formula  space group  case  theory  remark  result
ordered Cu₂Zn₀.₅Cd₀.₅GeSe₄  Amm2  -  AM05  -  formation energy -0.33 eV/atom
HfTe  P4/nmm  substitutional molybdenum impurity at the hafnium site (Mo_Hf), sublattice concentration 1/16  r²SCAN+D3(BJ)  -  DOS near E_F (about ±0.4 eV) 0.503 states/eV per atom
Ag7Zn2Ga2  Imm2  (010) surface, 5.9 Å film  r²SCAN  -  average nearest-neighbor distance 2.657 angstrom; distance between the top and bottom atomic planes of the slab 4.411 angstrom; smallest interatomic separation 2.604 angstrom
ordered HfS₀.₂₅Se₁.₇₅  P3m1  neutral selenium vacancy defect (Vac_Se) (site 2 of 7), 36-atom cell, chemical potentials of the pure elements  PET-OMat-S+D3(BJ) (machine-learned potential)  -  E_f 3.39 eV
AgAu3In4O8  R-3m  -  HSE  -  density 9.040 g/cm^3; average nearest-neighbor distance 2.083 angstrom; cell length a 6.629 angstrom; unit-cell parameter c 18.62 angstrom; average distance from Ag to its 2 nearest neighbors 2.124 angstrom; average distance from Au to its 2 nearest neighbors 2.036 angstrom
MoB3  R-3m  P substituting for B, 1 in 24  HSE  -  energy of substitution 2.04 eV
RbK2I3  Immm  Cs substituting for K, 1 in 10  HSE  -  energy of substitution -0.07 eV
Ca₂MgNi₄Sb₃  P4̄m2  neutral nickel antisite on the antimony site (Ni_Sb) (4-fold site), periodic cell with 30 atoms  GGA-PBEsol  -  DOS near E_F (about ±0.4 eV) 0.664 states/eV per atom
YScCr₂O₈  I4̄m2  (100) face, film thickness 6.9 Å  GGA-PBEsol  -  magnetic moment per atom 0.17 μ_B/atom
Mo₅Pt₄  I4/mmm  (110) face, film thickness 17.7 Å  optPBE-vdW  -  DOS near E_F (about ±0.2 eV) 0.922 states/eV per atom
Ru₆Al₅P  C2/m  substitutional gallium impurity at the aluminum site (Ga_Al) (site 2 of 3), sublattice concentration 1/10  MS-PBEl  -  DOS near E_F (about ±0.4 eV) 0.565 states/eV per atom
ordered Sn₀.₅Ge₀.₄Si₀.₁  Cm  neutral tin vacancy defect (Vac_Sn) (site 2 of 5), periodic cell with 30 atoms  r²SCAN  -  DOS near E_F (about ±0.4 eV) 0.214 states/eV per atom
Ti₂CuAl  P2₁/m  (001) face, film thickness 7.5 Å  r²SCAN  -  work function 4.12 eV
stillwellite-type strontium borophosphate  P3₂21  -  HSE  -  computed band-gap energy 7.45 eV
SrCaCoMoO₆  I4̄  -  GGA-PBEsol  -  reflectance at 589 nm 14.14 %; refractive index at a wavelength of 589 nm 2.053; optical constant k at λ = 589 nm 0.494; refractive index at a wavelength of 193 nm 1.865; optical constant k at λ = 193 nm 0.965
NiCuSn₂  P3̄m1  -  r²SCAN  -  DOS near E_F (about ±0.2 eV) 0.378 states/eV per atom; ⟨v_F⟩ 8.905 10⁵ m/s
YNbSn  P4/nmm  (100) face, film thickness 10.4 Å  MS1  -  work function 3.68 eV
Ta4CoP  P4/mcc  neutral Co vacancy, 24-atom cell, from the pure elements  HSE  doubtful: it includes the strain energy of another functional's geometry  E_f 2.99 eV
SnSi7Ge8  Amm2  neutral Si vacancy (site 4 of 4), 32-atom cell, from the pure elements  HSE  doubtful: it includes the strain energy of another functional's geometry  E_f 2.86 eV
Ru2Al3  I4/mmm  Pt substituting for Ru, 1 in 10  r²SCAN  -  energy of substitution -0.88 eV
MoSiGe  P3₂12  -  r²SCAN  -  cell volume per atom 14.2 Å³ per atom
Mg₁₄NiSn  P6̄m2  -  HSE  -  DOS near E_F (about ±0.4 eV) 0.308 states/eV per atom
WNi4  I4/m  Mo substituting for W, 16.7% Mo  optB88-vdW  -  DOS near E_F (about ±0.4 eV) 1.010 states/eV per atom
YInSe₂  R3m  (112̄0) face, film thickness 6.1 Å  GGA-PBEsol  -  computed minimum direct energy gap 1.138 eV